Relaxed structures from a DFT study of interstitial H in amorphous In-Ga-Mg oxide (In:Ga:Mg = 1:1:1)

They can include metastable forms and reference structures, such as a clean host or a free molecule. Learned potentials proposed many of the starting structures, and made any amorphous part.

A periodic cell (Ga22HIn22Mg22O88, charge +1), relaxed in r2SCAN:
155
Lattice="12.3626 0 0 0 12.3626 0 0 0 12.3626" pbc="T T T"
Mg 9.334 2.824 0.019
O 11.522 3.945 0.014
O 4.886 3.398 0.382
Mg 2.697 2.904 0.451
In 3.088 9.136 0.529
Ga 5.061 5.238 0.634
O 6.68 6.114 0.684
Ga 10.682 5.429 1.018
Ga 0.185 8.224 1.034
O 9.01 4.519 1.125
O 10.908 9.066 1.112
O 5 8.468 1.197
In 6.821 9.71 1.209
Mg 4.26 12.056 1.212
O 5.932 0.702 1.287
O 0.115 6.397 1.256
Mg 11.022 11.067 1.28
O 0.626 11.546 1.41
O 8.342 8.262 1.555
O 8.344 11.188 1.592
O 3.448 1.447 1.712
Mg 12.189 2.896 1.65
O 9.939 1.929 1.934
Ga 5.196 2.317 1.943
Mg 1.935 5.478 1.893
O 3.949 5.973 1.934
In 7.997 0.925 2.024
O 1.699 3.577 1.977
O 1.673 8.952 2.08
Mg 7.926 6.272 2.208
O 7.053 2.696 2.553
Ga 9.941 8.315 2.586
O 11.376 4.411 2.716
O 9.964 6.487 2.653
Ga 1.729 10.801 2.684
O 3.6 10.976 2.736
Ga 4.839 7.417 2.766
Mg 9.389 3.748 2.923
O 10.632 11.29 3.178
In 2.23 2.078 3.342
O 0.103 1.86 3.358
Ga 11.747 6.203 3.415
O 6.499 10.144 3.381
Ga 8.735 10.916 3.381
O 4.7 3.216 3.518
O 6.51 7.213 3.543
O 11.769 8.137 3.56
O 1.319 6.197 3.714
In 10.655 0.944 3.836
O 7.917 4.88 3.845
Mg 1.514 8.178 3.868
O 3.677 8.136 3.97
O 9.193 9.257 4.046
Ga 4.976 10.973 4.018
O 8.474 0.259 4.078
Ga 6.532 3.51 4.126
O 0.849 10.526 4.253
Mg 12.072 3.556 4.419
Mg 11.27 9.857 4.444
O 5.471 0.294 4.586
O 10.095 2.887 4.696
Mg 7.351 8.882 4.722
O 2.362 0.545 4.825
O 1.879 3.503 4.937
Mg 3.85 4.364 4.898
Ga 7.046 6.08 4.972
O 11.599 5.402 5.198
O 5.759 4.839 5.356
Mg 7.176 0.594 5.533
Ga 0.909 11.943 5.471
O 11.559 0.294 5.701
O 7.242 2.596 5.673
Ga 3.596 8.668 5.718
O 4.468 10.333 5.726
O 1.809 8.237 5.836
In 1.275 5.948 5.851
In 4.064 0.77 6.035
Ga 8.981 3.207 6.104
O 7.406 7.439 6.091
O 3.272 5.685 6.272
O 11.013 9.503 6.307
O 7.596 10.31 6.256
O 4.108 2.961 6.38
Ga 2.233 2.998 6.728
O 8.637 4.885 6.865
In 10.548 5.992 6.857
O 1.306 11.005 6.992
H 8.12 11.672 6.995
O 8.306 0.265 7.229
In 5.866 3.747 7.229
In 0.417 9.002 7.199
O 0.898 4.107 7.282
O 4.468 8.199 7.283
In 5.852 9.889 7.4
In 10.499 0.439 7.525
O 0.14 6.831 7.45
In 9.322 9.519 7.516
O 5.444 0.629 7.584
O 2.497 1.349 7.575
O 9.935 2.542 7.599
Ga 4.071 6.443 7.74
O 9.671 7.47 7.935
O 5.714 5.688 8.129
In 7.553 6.837 8.113
Mg 11.798 3.172 8.248
O 12.19 1.231 8.56
O 7.504 8.952 8.618
O 10.34 11.054 8.636
O 7.071 2.876 8.661
O 10.815 4.905 8.743
In 1.403 12.12 8.684
Mg 7.019 0.771 8.793
Mg 0.756 5.439 8.753
In 4.119 1.358 9.105
In 8.877 3.921 9.1
O 2.709 6.263 9.062
O 0.797 9.374 9.198
O 5.563 10.588 9.306
O 4.248 3.392 9.496
O 8.344 5.926 9.803
O 3.109 12.125 9.82
O 0.582 3.61 9.925
In 10.448 6.754 9.948
Ga 7.12 10.011 10.143
In 1.867 7.893 10.216
O 7.842 11.782 10.237
In 11.501 10.269 10.285
Mg 3.41 4.941 10.373
O 0.243 6.369 10.444
O 10.184 8.744 10.431
O 5.788 1.271 10.503
O 0.465 11.92 10.637
O 10.165 1.782 10.724
In 12.221 1.752 10.675
In 6.011 3.417 10.671
Mg 4.17 10.693 10.658
O 3.809 8.619 10.969
Ga 9.325 0.162 11.131
O 8.017 3.663 11.088
O 5.006 5.673 11.171
Ga 0.51 4.764 11.415
O 7.248 8.807 11.517
Mg 5.608 7.564 11.688
Ga 6.523 0.251 11.841
Mg 8.174 5.478 11.849
O 10.456 11.329 11.822
O 1.135 8.793 11.936
O 2.264 4.746 11.971
O 9.91 6.51 12.008
O 1.223 1.619 12.241
Mg 9.296 8.443 12.156
O 5.672 10.994 12.151
Ga 1.45 12.123 12.214
O 8.148 1.081 12.264
O 3.016 11.178 12.341

A periodic cell (Ga22HIn22Mg22O88, charge +1), relaxed in HSE06:
155
Lattice="12.3626 0 0 0 12.3626 0 0 0 12.3626" pbc="T T T"
Mg 9.333 2.828 0.021
O 11.529 3.958 0.035
O 4.896 3.413 0.386
Mg 2.684 2.899 0.452
In 3.095 9.13 0.507
Ga 5.063 5.254 0.628
O 6.688 6.113 0.68
Ga 10.675 5.439 1.018
O 9.013 4.519 1.122
Ga 0.2 8.217 1.061
O 10.925 9.063 1.109
O 4.994 8.474 1.192
In 6.818 9.712 1.204
Mg 4.251 12.068 1.232
O 5.916 0.719 1.284
O 0.105 6.396 1.29
Mg 11.065 11.056 1.26
O 0.654 11.542 1.387
O 8.348 8.282 1.545
O 8.307 11.207 1.587
O 3.443 1.466 1.738
Mg 12.167 2.934 1.679
O 9.923 1.936 1.949
Ga 5.188 2.334 1.946
Mg 1.933 5.468 1.9
O 3.947 5.976 1.926
In 7.987 0.936 2.025
O 1.684 3.57 1.975
O 1.695 8.962 2.085
Mg 7.927 6.284 2.196
O 7.042 2.689 2.562
O 9.962 6.498 2.645
Ga 9.946 8.322 2.573
O 11.36 4.423 2.735
Ga 1.74 10.8 2.678
Ga 4.833 7.418 2.755
O 3.601 11.007 2.765
Mg 9.384 3.756 2.925
O 10.635 11.303 3.148
O 0.091 1.875 3.366
In 2.209 2.085 3.351
Ga 11.748 6.213 3.409
O 6.494 10.142 3.378
Ga 8.748 10.924 3.352
O 4.709 3.233 3.528
O 6.505 7.216 3.53
O 11.78 8.146 3.539
O 1.316 6.193 3.722
In 10.652 0.949 3.828
O 7.907 4.888 3.838
Mg 1.533 8.165 3.861
O 3.678 8.11 3.975
O 9.199 9.271 4.025
Ga 4.983 10.969 4.037
O 8.479 0.254 4.066
Ga 6.533 3.52 4.125
O 0.847 10.566 4.243
Mg 12.053 3.569 4.43
Mg 11.285 9.867 4.429
O 5.47 0.281 4.632
O 10.092 2.886 4.703
Mg 7.361 8.89 4.712
O 2.355 0.588 4.871
O 1.885 3.505 4.941
Mg 3.853 4.365 4.914
Ga 7.03 6.09 4.953
O 11.595 5.419 5.2
O 5.763 4.843 5.362
Mg 7.192 0.61 5.514
Ga 0.905 11.955 5.479
O 11.542 0.288 5.693
O 7.247 2.606 5.67
Ga 3.603 8.644 5.719
O 4.504 10.285 5.729
In 1.271 5.95 5.847
O 1.809 8.252 5.829
In 4.072 0.816 6.051
Ga 8.987 3.204 6.112
O 7.408 7.434 6.081
O 3.257 5.685 6.281
O 11.023 9.474 6.284
O 7.608 10.279 6.271
O 4.106 2.985 6.404
Ga 2.224 3.006 6.731
O 8.656 4.876 6.876
In 10.562 5.986 6.868
O 1.275 11.018 7.008
H 8.105 11.666 6.989
O 8.288 0.256 7.215
In 5.882 3.748 7.222
In 0.417 8.999 7.192
O 0.878 4.096 7.281
O 4.468 8.174 7.284
O 0.152 6.822 7.441
In 5.865 9.839 7.4
In 10.492 0.433 7.514
In 9.323 9.499 7.474
O 5.416 0.683 7.612
O 2.498 1.376 7.6
O 9.924 2.526 7.608
Ga 4.071 6.426 7.751
O 9.674 7.465 7.923
O 5.721 5.679 8.118
In 7.559 6.834 8.103
Mg 11.784 3.165 8.26
O 12.172 1.217 8.565
O 7.511 8.935 8.616
O 10.331 11.033 8.587
O 7.069 2.884 8.66
O 10.8 4.902 8.745
Mg 0.758 5.431 8.747
In 1.412 12.142 8.679
Mg 7.007 0.766 8.79
In 4.109 1.368 9.133
In 8.86 3.942 9.085
O 2.712 6.252 9.074
O 0.763 9.328 9.197
O 5.581 10.585 9.284
O 4.243 3.38 9.571
O 8.346 5.93 9.79
O 3.108 12.12 9.817
O 0.553 3.593 9.926
In 10.447 6.751 9.948
Ga 7.133 10.015 10.131
In 1.864 7.883 10.208
In 11.469 10.275 10.241
O 7.856 11.782 10.239
Mg 3.417 4.947 10.402
O 0.238 6.351 10.434
O 10.196 8.73 10.436
O 5.797 1.26 10.506
Mg 4.189 10.692 10.645
O 0.465 11.888 10.617
In 12.225 1.732 10.672
In 6.019 3.386 10.686
O 10.188 1.76 10.782
O 3.808 8.634 10.947
O 8.017 3.668 11.075
Ga 9.319 0.158 11.166
O 4.989 5.717 11.186
Ga 0.504 4.75 11.405
O 7.244 8.82 11.511
Mg 5.604 7.584 11.679
Mg 8.172 5.478 11.844
O 10.456 11.31 11.814
Ga 6.517 0.251 11.854
O 2.249 4.733 11.972
O 9.904 6.506 12.001
O 1.181 8.715 11.962
Mg 9.299 8.441 12.149
O 1.279 1.593 12.173
O 5.681 10.996 12.152
Ga 1.471 12.103 12.18
O 8.137 1.086 12.273
O 3.035 11.17 12.346

A periodic cell (Ga22HIn22Mg22O88, charge -1), relaxed in r2SCAN:
155
Lattice="12.3626 0 0 0 12.3626 0 0 0 12.3626" pbc="T T T"
O 11.526 3.968 0.005
O 0.915 1.634 0.118
O 4.97 3.413 0.334
Mg 2.645 2.858 0.385
In 3.063 9.225 0.55
Ga 5.057 5.261 0.609
O 6.697 6.09 0.669
Ga 10.681 5.406 1.013
Ga 0.158 8.228 0.99
O 9.008 4.493 1.12
O 5.935 0.723 1.222
O 0.124 6.407 1.233
O 4.959 8.446 1.188
O 10.875 9.048 1.164
In 6.8 9.68 1.208
Mg 4.262 12.085 1.155
Mg 10.964 11.051 1.305
O 0.575 11.472 1.435
Mg 12.242 2.834 1.607
O 8.314 8.214 1.583
O 8.355 11.15 1.594
O 3.453 1.466 1.678
O 9.926 1.896 1.939
Ga 5.212 2.334 1.919
Mg 1.948 5.472 1.892
O 3.948 5.95 1.945
In 7.98 0.896 2.024
O 1.74 3.579 1.97
O 1.64 8.925 2.07
Mg 7.898 6.196 2.219
O 7.046 2.664 2.563
Ga 9.91 8.274 2.622
O 11.398 4.387 2.697
O 9.962 6.448 2.664
Ga 1.704 10.778 2.694
O 3.558 10.979 2.652
Ga 4.807 7.412 2.778
Mg 9.391 3.708 2.918
O 10.631 11.28 3.202
O 6.384 10.072 3.307
O 0.14 1.843 3.356
In 2.287 2.104 3.359
Ga 11.743 6.169 3.433
Ga 8.739 10.899 3.396
O 4.7 3.186 3.527
O 6.462 7.122 3.558
O 11.744 8.104 3.623
O 1.316 6.176 3.708
O 7.913 4.796 3.848
In 10.659 0.941 3.85
Mg 1.493 8.143 3.859
O 3.64 8.161 3.967
O 9.151 9.234 4.044
Ga 4.939 11.014 3.969
O 8.465 0.221 4.08
Ga 6.554 3.343 4.221
O 0.84 10.552 4.258
Mg 12.077 3.53 4.407
Mg 11.273 9.857 4.435
O 5.488 0.307 4.524
O 10.113 2.876 4.686
Mg 7.264 8.826 4.676
O 2.396 0.617 4.905
Mg 3.913 4.34 4.937
O 1.915 3.523 4.961
Ga 7.077 5.984 4.994
O 11.618 5.373 5.212
O 5.821 4.728 5.437
Ga 0.921 11.989 5.46
Mg 7.239 0.225 5.72
O 11.611 0.395 5.712
O 7.3 2.413 5.692
Ga 3.509 8.777 5.703
O 4.263 10.48 5.655
O 1.741 8.26 5.823
In 1.31 5.928 5.856
O 7.517 7.385 6.012
O 7.35 10.331 6.009
In 4.156 0.712 6.112
Ga 8.97 3.138 6.099
O 3.332 5.722 6.263
O 10.924 9.691 6.297
O 4.16 2.911 6.396
Ga 2.279 2.96 6.737
O 8.662 4.852 6.835
In 10.526 6.034 6.838
O 1.257 10.988 6.949
O 4.446 8.344 7.227
In 0.291 9.021 7.185
O 8.53 0.024 7.332
O 0.983 4.123 7.311
O 5.719 0.138 7.365
In 5.764 3.846 7.417
O 0.15 6.846 7.422
In 9.169 10.075 7.36
In 5.725 10.257 7.363
In 10.55 0.499 7.568
O 9.996 2.602 7.599
O 2.587 1.372 7.673
Ga 4.099 6.59 7.708
O 9.759 7.568 7.919
O 5.76 5.88 8.105
In 7.644 7.031 8.066
Mg 11.836 3.214 8.244
O 7.661 9.136 8.499
O 12.279 1.28 8.551
O 7.119 2.834 8.626
In 1.417 12.062 8.649
Mg 7.108 0.71 8.675
O 10.85 4.954 8.735
Mg 0.759 5.484 8.747
O 10.53 11.12 8.739
In 8.886 3.993 9.016
O 2.731 6.317 9.035
O 0.804 9.379 9.165
O 4.457 3.517 9.336
O 5.576 10.338 9.402
O 3.28 11.842 9.437
In 3.814 1.459 9.525
O 8.337 5.988 9.754
O 0.58 3.632 9.933
In 10.439 6.828 9.903
Ga 7.208 9.943 10.105
In 1.86 7.923 10.217
Mg 3.457 4.969 10.329
In 11.581 10.264 10.349
O 7.838 11.741 10.295
O 5.786 1.202 10.427
O 0.263 6.406 10.444
O 10.236 8.769 10.56
Mg 4.167 10.636 10.639
O 0.569 11.984 10.638
O 10.178 1.777 10.705
In 12.235 1.762 10.666
In 6.101 3.306 10.681
H 2.886 1.925 10.998
O 8.079 3.69 11.038
O 3.747 8.632 11.019
Ga 9.361 0.155 11.107
O 4.94 5.787 11.195
Ga 0.512 4.794 11.411
O 7.268 8.769 11.514
Mg 5.559 7.609 11.677
Ga 6.549 0.186 11.789
Mg 8.18 5.493 11.818
O 10.541 11.396 11.843
O 2.276 4.738 11.931
O 1.061 8.896 11.905
O 9.916 6.486 11.995
O 8.156 1.071 12.243
Mg 9.286 8.396 12.203
O 5.629 10.973 12.193
O 2.974 11.274 12.273
Ga 1.367 12.179 12.306
Mg 9.354 2.812 12.358

A periodic cell (Ga22HIn22Mg22O88, charge -1), relaxed in HSE06:
155
Lattice="12.3626 0 0 0 12.3626 0 0 0 12.3626" pbc="T T T"
Mg 9.354 2.805 -0.001
O 11.542 3.976 0.015
O 0.917 1.623 0.105
O 5 3.44 0.324
Mg 2.629 2.861 0.392
In 3.053 9.229 0.53
Ga 5.059 5.293 0.601
O 6.714 6.073 0.664
Ga 10.682 5.403 1.009
Ga 0.168 8.219 1.012
O 9.019 4.481 1.113
O 5.919 0.744 1.206
O 4.939 8.456 1.184
O 10.886 9.038 1.167
In 6.79 9.675 1.213
Mg 4.251 12.103 1.168
O 0.119 6.406 1.272
Mg 11 11.032 1.289
O 0.589 11.462 1.421
Mg 12.248 2.851 1.609
O 8.316 8.225 1.577
O 8.308 11.161 1.595
O 3.455 1.497 1.698
O 9.908 1.885 1.949
Ga 5.214 2.361 1.915
Mg 1.951 5.471 1.915
O 3.948 5.955 1.948
In 7.965 0.9 2.027
O 1.737 3.583 1.977
O 1.651 8.934 2.079
Mg 7.899 6.195 2.211
O 7.042 2.657 2.565
Ga 9.911 8.272 2.616
O 11.39 4.388 2.699
O 9.96 6.449 2.656
Ga 1.704 10.775 2.693
O 3.546 11.016 2.671
Ga 4.797 7.42 2.776
Mg 9.391 3.706 2.915
O 10.639 11.283 3.176
O 6.349 10.046 3.306
O 0.14 1.851 3.354
In 2.278 2.114 3.369
Ga 11.743 6.172 3.425
Ga 8.761 10.903 3.368
O 4.722 3.203 3.538
O 6.45 7.117 3.553
O 11.741 8.108 3.62
O 1.312 6.175 3.72
In 10.661 0.944 3.835
O 7.905 4.796 3.842
Mg 1.494 8.135 3.858
O 3.634 8.156 3.974
O 9.148 9.244 4.027
Ga 4.93 11.009 3.976
O 8.471 0.207 4.067
Ga 6.565 3.341 4.225
O 0.835 10.584 4.257
Mg 12.061 3.535 4.399
Mg 11.278 9.864 4.434
O 5.483 0.297 4.534
O 10.12 2.868 4.684
Mg 7.265 8.828 4.672
O 2.389 0.657 4.95
O 1.938 3.524 4.966
Mg 3.932 4.335 4.96
Ga 7.066 5.985 4.982
O 11.621 5.373 5.207
O 5.84 4.718 5.464
Ga 0.922 11.997 5.473
Mg 7.243 0.224 5.701
O 11.6 0.387 5.697
O 7.326 2.393 5.666
Ga 3.495 8.778 5.702
O 4.253 10.475 5.657
O 1.726 8.28 5.818
In 1.314 5.921 5.851
O 7.521 7.374 6.005
O 7.333 10.317 6.019
In 4.175 0.744 6.111
Ga 8.978 3.121 6.098
O 3.328 5.726 6.27
O 10.908 9.678 6.294
O 4.171 2.924 6.431
Ga 2.282 2.958 6.74
O 8.689 4.83 6.836
In 10.545 6.001 6.846
O 1.22 11 6.973
O 4.432 8.348 7.221
In 0.273 9.013 7.182
O 8.538 0.017 7.309
O 0.982 4.11 7.31
In 9.15 10.112 7.333
In 5.704 10.267 7.348
O 5.717 0.133 7.357
O 0.164 6.832 7.405
In 5.757 3.877 7.453
In 10.557 0.499 7.551
O 9.996 2.585 7.605
O 2.606 1.391 7.699
Ga 4.096 6.601 7.712
O 9.78 7.522 7.923
O 5.761 5.902 8.105
In 7.668 7.045 8.057
Mg 11.835 3.205 8.25
O 7.707 9.136 8.506
Mg 7.113 0.707 8.65
O 12.275 1.268 8.553
O 7.12 2.835 8.612
O 10.849 4.935 8.74
Mg 0.768 5.479 8.737
O 10.514 11.126 8.712
In 1.433 12.084 8.65
In 8.877 4.005 8.995
O 2.737 6.319 9.041
O 0.764 9.338 9.167
O 4.489 3.527 9.386
O 5.583 10.321 9.381
In 3.81 1.478 9.549
O 3.279 11.866 9.456
O 8.337 5.981 9.738
O 0.569 3.602 9.932
In 10.442 6.814 9.902
Ga 7.216 9.947 10.092
In 1.856 7.916 10.211
Mg 3.475 4.986 10.349
In 11.545 10.27 10.307
O 7.841 11.743 10.294
O 5.785 1.185 10.42
O 0.268 6.384 10.434
O 10.259 8.745 10.57
Mg 4.181 10.647 10.63
O 0.562 11.966 10.628
In 12.231 1.746 10.663
O 10.192 1.752 10.749
In 6.129 3.253 10.702
H 2.884 1.923 11.015
O 8.089 3.685 11.021
O 3.734 8.669 10.997
Ga 9.351 0.147 11.135
O 4.885 5.88 11.229
Ga 0.517 4.773 11.393
O 7.259 8.787 11.511
Mg 5.528 7.668 11.657
Ga 6.542 0.179 11.794
Mg 8.182 5.486 11.811
O 10.529 11.367 11.837
O 2.273 4.71 11.918
O 1.103 8.83 11.93
O 9.914 6.474 11.987
O 8.142 1.069 12.248
Mg 9.285 8.385 12.197
O 5.628 10.974 12.197
O 2.977 11.279 12.283
Ga 1.368 12.172 12.291

A periodic cell (Ga22HIn22Mg22O88, charge -1), relaxed in r2SCAN:
155
Lattice="12.3626 0 0 0 12.3626 0 0 0 12.3626" pbc="T T T"
Mg 9.331 2.788 0.03
O 11.55 3.952 0.033
O 2.959 11.047 0.043
Mg 2.715 2.889 0.432
O 4.91 3.359 0.395
H 2.481 7.156 0.515
In 3.028 8.924 0.565
Ga 5.11 5.193 0.677
O 6.721 6.073 0.675
Ga 0.127 8.25 0.949
Ga 10.681 5.429 1.012
O 9.03 4.493 1.127
O 5.017 8.389 1.204
O 10.846 9.067 1.179
In 6.788 9.675 1.236
Mg 4.25 11.983 1.199
O 5.922 0.654 1.304
O 0.035 6.436 1.277
Mg 11.053 11.063 1.302
O 0.601 11.665 1.428
O 8.318 8.233 1.575
O 8.304 11.166 1.622
O 3.43 1.407 1.672
Mg 12.266 2.937 1.657
Mg 2.017 5.561 1.828
O 9.903 1.914 1.983
Ga 5.17 2.259 1.955
O 1.767 3.627 1.976
In 7.971 0.907 2.067
O 4.109 5.785 2.127
O 1.515 9.055 2.06
Mg 7.928 6.232 2.217
O 6.998 2.684 2.544
Ga 9.913 8.289 2.633
O 11.396 4.404 2.728
O 9.942 6.46 2.684
Ga 1.701 10.859 2.663
Ga 4.87 7.37 2.799
O 3.565 11.011 2.773
Mg 9.427 3.742 2.941
O 10.646 11.294 3.188
In 2.281 2.114 3.348
O 0.136 1.885 3.354
Ga 11.761 6.205 3.4
O 6.399 10.068 3.357
Ga 8.768 10.911 3.387
O 4.647 3.029 3.608
O 6.544 7.167 3.558
O 1.332 6.221 3.681
O 11.724 8.122 3.654
O 7.928 4.803 3.847
Mg 1.476 8.207 3.827
In 10.68 0.953 3.859
O 3.666 8.146 3.938
Ga 4.95 10.976 4.033
O 8.498 0.232 4.106
O 9.161 9.255 4.066
Ga 6.537 3.39 4.178
O 0.841 10.6 4.257
Mg 12.082 3.559 4.443
Mg 11.285 9.88 4.449
O 5.581 0.233 4.649
O 10.113 2.886 4.722
Mg 7.298 8.863 4.713
O 2.403 0.615 4.859
Mg 3.856 4.371 4.88
O 1.891 3.526 4.963
Ga 7.098 6.016 4.975
O 11.609 5.411 5.205
O 5.77 4.796 5.321
Ga 0.937 12.004 5.484
Mg 7.327 0.212 5.737
O 11.603 0.381 5.732
O 7.243 2.516 5.723
Ga 3.562 8.689 5.696
O 4.352 10.383 5.725
In 1.282 5.976 5.832
O 1.77 8.269 5.798
In 4.153 0.823 6.014
Ga 8.972 3.153 6.127
O 7.428 7.406 6.06
O 7.432 10.346 6.13
O 3.292 5.738 6.236
O 10.972 9.64 6.312
O 4.132 2.988 6.426
Ga 2.251 2.994 6.752
O 8.617 4.885 6.832
In 10.516 6.066 6.83
O 1.324 11.035 6.988
In 5.899 3.799 7.233
O 4.467 8.243 7.249
In 0.374 9.053 7.175
O 0.938 4.136 7.301
O 8.441 0.269 7.369
O 0.129 6.873 7.423
In 5.771 10.062 7.394
In 9.252 9.761 7.5
In 10.485 0.448 7.581
O 5.468 0.477 7.617
O 2.548 1.347 7.601
O 9.974 2.638 7.64
Ga 4.063 6.497 7.729
O 9.66 7.586 7.891
O 5.714 5.745 8.114
In 7.557 6.943 8.095
Mg 11.811 3.211 8.243
O 12.216 1.262 8.55
O 7.493 9.057 8.566
O 7.057 2.901 8.674
O 10.82 4.998 8.725
Mg 0.748 5.495 8.74
O 10.468 11.044 8.734
In 1.407 12.117 8.699
Mg 7.131 0.765 8.754
In 4.17 1.31 9.119
In 8.872 3.975 9.058
O 2.712 6.277 9.057
O 0.859 9.381 9.141
O 5.496 10.541 9.366
O 4.263 3.36 9.527
O 8.321 5.965 9.772
O 0.528 3.621 9.91
In 10.425 6.804 9.923
O 3.091 12.146 9.902
Ga 7.081 9.993 10.152
In 1.837 7.922 10.269
O 7.824 11.741 10.313
Mg 3.429 4.942 10.357
In 11.602 10.173 10.398
O 5.833 1.25 10.51
O 0.26 6.385 10.462
O 10.144 8.75 10.471
O 0.47 11.934 10.644
In 12.23 1.737 10.665
In 6.033 3.383 10.686
Mg 4.109 10.653 10.718
O 10.181 1.736 10.778
O 3.76 8.639 10.935
O 8.053 3.666 11.066
Ga 9.347 0.11 11.158
O 4.996 5.658 11.218
Ga 0.518 4.753 11.396
O 7.217 8.774 11.513
Mg 5.586 7.54 11.703
Ga 6.543 0.204 11.848
Mg 8.193 5.469 11.836
O 0.771 9.014 11.779
O 2.271 4.668 11.92
O 10.473 11.292 11.864
O 9.902 6.501 11.998
O 1.249 1.625 12.22
Mg 9.272 8.438 12.188
O 5.643 10.97 12.175
Ga 1.468 12.113 12.212
O 8.158 1.054 12.296

A periodic cell (Ga22HIn22Mg22O88, charge -1), relaxed in HSE06:
155
Lattice="12.3626 0 0 0 12.3626 0 0 0 12.3626" pbc="T T T"
Mg 9.326 2.787 0.042
O 2.985 11.043 0.041
O 11.561 3.964 0.057
Mg 2.707 2.884 0.435
O 4.919 3.375 0.401
H 2.475 7.16 0.51
In 3.023 8.923 0.534
Ga 5.111 5.209 0.668
O 6.729 6.074 0.67
Ga 0.141 8.246 0.946
Ga 10.677 5.438 1.012
O 9.035 4.492 1.126
O 5.01 8.404 1.193
O 10.861 9.066 1.172
In 6.785 9.68 1.236
Mg 4.247 11.995 1.214
O 5.91 0.672 1.301
O 0.03 6.439 1.285
Mg 11.101 11.053 1.282
O 0.633 11.667 1.402
O 8.324 8.254 1.565
O 8.269 11.185 1.62
O 3.427 1.425 1.7
Mg 12.25 2.979 1.692
Mg 2.015 5.551 1.823
O 9.881 1.92 2.009
Ga 5.162 2.277 1.96
O 1.756 3.619 1.979
In 7.956 0.916 2.078
O 4.105 5.797 2.108
O 1.531 9.059 2.054
Mg 7.93 6.249 2.204
O 6.989 2.681 2.555
Ga 9.922 8.297 2.618
O 11.381 4.419 2.749
O 9.941 6.473 2.671
Ga 1.71 10.859 2.654
Ga 4.86 7.379 2.779
O 3.565 11.04 2.796
Mg 9.418 3.752 2.949
O 10.659 11.31 3.158
O 0.124 1.899 3.365
In 2.265 2.12 3.359
Ga 11.758 6.215 3.399
O 6.385 10.065 3.355
Ga 8.796 10.921 3.355
O 6.536 7.182 3.537
O 4.654 3.043 3.619
O 11.731 8.13 3.636
O 1.323 6.214 3.682
O 7.915 4.822 3.839
Mg 1.489 8.191 3.809
In 10.674 0.962 3.859
O 3.661 8.124 3.935
O 9.168 9.271 4.041
O 8.501 0.22 4.104
Ga 4.948 10.966 4.053
Ga 6.534 3.411 4.175
O 0.84 10.636 4.244
Mg 11.301 9.89 4.434
Mg 12.065 3.571 4.456
O 5.576 0.21 4.7
O 10.106 2.888 4.737
Mg 7.311 8.877 4.7
O 2.4 0.651 4.901
Mg 3.852 4.37 4.896
Ga 7.07 6.039 4.947
O 1.89 3.529 4.968
O 11.605 5.425 5.207
O 5.762 4.812 5.315
Ga 0.933 12.015 5.489
Mg 7.339 0.167 5.737
O 11.584 0.368 5.727
O 7.238 2.555 5.724
Ga 3.565 8.653 5.692
O 4.393 10.32 5.733
In 1.275 5.979 5.825
O 1.766 8.278 5.782
In 4.164 0.869 6.033
Ga 8.973 3.149 6.146
O 7.414 7.408 6.05
O 3.271 5.738 6.24
O 7.457 10.325 6.156
O 10.979 9.598 6.288
O 4.126 3.015 6.448
Ga 2.24 3.002 6.756
In 10.535 6.046 6.847
O 8.637 4.884 6.852
O 1.298 11.047 6.998
In 5.924 3.79 7.208
O 4.46 8.202 7.249
In 0.377 9.048 7.16
O 0.917 4.125 7.303
O 8.43 0.318 7.36
O 0.142 6.861 7.412
In 5.793 9.961 7.391
In 9.267 9.706 7.481
In 10.469 0.437 7.576
O 5.441 0.571 7.645
O 2.54 1.377 7.626
O 9.968 2.64 7.663
Ga 4.06 6.463 7.74
O 9.661 7.563 7.88
O 5.72 5.723 8.097
In 7.567 6.913 8.077
Mg 11.802 3.204 8.26
O 12.191 1.247 8.557
O 7.504 9.021 8.569
Mg 7.115 0.781 8.746
O 7.051 2.924 8.681
O 10.816 4.999 8.739
Mg 0.751 5.488 8.737
O 10.453 11.013 8.688
In 1.414 12.143 8.688
In 4.155 1.326 9.149
In 8.863 3.985 9.055
O 2.716 6.261 9.069
O 0.821 9.332 9.128
O 5.517 10.531 9.334
O 4.247 3.348 9.614
O 8.327 5.961 9.764
O 0.507 3.605 9.922
In 10.424 6.792 9.929
O 3.094 12.134 9.886
Ga 7.098 9.997 10.139
In 1.829 7.915 10.259
O 7.838 11.74 10.319
Mg 3.431 4.95 10.393
In 11.59 10.169 10.366
O 5.842 1.242 10.514
O 0.262 6.372 10.457
O 10.161 8.732 10.47
O 0.473 11.907 10.62
In 12.236 1.719 10.666
In 6.041 3.358 10.694
Mg 4.132 10.652 10.7
O 10.206 1.715 10.84
O 3.743 8.649 10.913
O 8.051 3.665 11.064
Ga 9.343 0.105 11.197
O 4.982 5.702 11.231
Ga 0.516 4.745 11.395
O 7.216 8.788 11.508
Mg 5.591 7.559 11.703
Mg 8.191 5.465 11.834
O 0.785 9.002 11.776
Ga 6.543 0.206 11.857
O 2.26 4.668 11.937
O 10.477 11.271 11.856
O 9.896 6.497 11.994
O 1.316 1.595 12.146
Mg 9.274 8.438 12.179
O 5.652 10.975 12.177
Ga 1.493 12.091 12.172
O 8.153 1.055 12.312
